Computed values

At the r²SCAN level, Al<sub>2</sub>Pt<sub>2</sub>La [I4/mmm, tetragonal] shows an elastic constant (C11) of 148 GPa, an elastic constant (C12) of 112 GPa, an elastic constant (C13) of 108 GPa, an elastic constant (C33) of 156 GPa, an elastic constant (C44) of 40.1 GPa and an elastic constant (C66) of 10.8 GPa.